Bi2ScInO6 (space group R3), at 300 K; DFT (r2SCAN); frequency ω at which the normalized cumulative κ_L of 100 nm grains reaches 50% 48 cm-1; frequency ω at which the normalized cumulative κ_L of 100 nm grains reaches 90% 173 cm-1
C (space group R-3m, #166); HSE06 + spin-orbit coupling; relaxation-time-normalized electrical conductivity of the undoped crystal parallel to the a axis at 300 K 26 ×10¹⁸ per Ω m s; relaxation-time-normalized electrical conductivity of the undoped crystal parallel to the a axis at 600 K 38 ×10¹⁸ per Ω m s; relaxation-time-normalized electrical conductivity of the undoped crystal parallel to the a axis at 900 K 49 ×10¹⁸ per Ω m s; σ_cc/τ at zero doping and T = 300 K 2.0 ×10¹⁸ per Ω m s; σ_cc/τ at zero doping and T = 600 K 2.4 ×10¹⁸ per Ω m s; σ_cc/τ at zero doping and T = 900 K 3.0 ×10¹⁸ per Ω m s
NaSm3GeS7 (space group P63); DFT (r2SCAN); α_e 1.68; polaron binding energy for electrons 55 meV; electron polaron effective mass 1.1 m_e; valence-band Fröhlich constant 2.24; stabilisation energy of the hole polaron 74 meV; polaron mass for holes 2.2 m_e
ZnCO3 (space group Pnma, #62), at 600 K; DFT (r2SCAN); lattice contribution to the thermal conductivity 1.9 W/(m·K); isotopically pure lattice thermal conductivity 1.9 W/(m·K); polycrystalline lattice thermal conductivity (100 nm grain size) 1.7 W/(m·K); lattice thermal diffusivity α_L 0.53 mm²/s; isochoric heat capacity per unit volume 3.56 MJ/(m³ K); C_v-weighted anharmonic phonon linewidth as % of frequency 7.3
Gd2O3 (space group Ia-3), at 600 K; DFT (r2SCAN); median free path of the heat carriers 57 nm; median group speed of heat-conducting phonon modes 2.6 km s⁻¹; median relaxation time of heat-carrying phonons 20 ps
ordered Mg0.5Cd0.5O (space group R3m, #160); DFT (r2SCAN); maximum squared thickness-shear coupling factor 16.9 %; maximum e_31,f 1.00 C/m2; maximum energy harvesting figure of merit 13.1 GPa
BaB2Se6 (space group Cmce, #64), free holes; r2SCAN + spin-orbit coupling; Seebeck coefficient α for a doping density of 1e+18/cm³ at 900 K 658 μV K⁻¹; Seebeck coefficient α for a doping density of 1e+19/cm³ at 900 K 460 μV K⁻¹; Seebeck coefficient α for a doping density of 1e+20/cm³ at 900 K 270 μV K⁻¹; Seebeck coefficient α for a doping density of 1e+21/cm³ at 900 K 112 μV K⁻¹
Mg3TiO2(BO3)2 (space group Pmc21, #26), free holes; r2SCAN + spin-orbit coupling (remark: The holes are so heavy that they may hop rather than move in bands, which the calculation assumes); Seebeck coefficient α for a doping density of 1e+18/cm³ at 900 K 852 μV K⁻¹; Seebeck coefficient α for a doping density of 1e+19/cm³ at 900 K 654 μV K⁻¹; Seebeck coefficient α for a doping density of 1e+20/cm³ at 900 K 455 μV K⁻¹; Seebeck coefficient α for a doping density of 1e+21/cm³ at 900 K 254 μV K⁻¹